Crystal, System, Functional, Remark, Result
MoF6 on Mo(110) with 5.3 preadsorbed CO per nm², periodic surface cell of 1.12 square nanometres, rev-vdW-DF2, "the layer rearranges into a higher form than its reference, and a lower one may exist; an adsorbed state may be short-lived", shortest F–Mo bond length between adsorbate and surface 2.11 Å; d_max(Mo-F) within the adsorbate 2.06 Å
"surface-bound Mo(NH3)P(PF3)4 on (001)-oriented, Mo/N-terminated beta-phase Mo2N", -, rev-vdW-DF2, -, shortest F–Mo bond length between adsorbate and surface 2.26 Å; shortest P–Mo bond length between adsorbate and surface 2.46 Å; d_max(Mo-P) within the adsorbate 2.63 Å; d_max(F-P) within the adsorbate 1.69 Å; intra-adsorbate Mo–N bond length 2.34 Å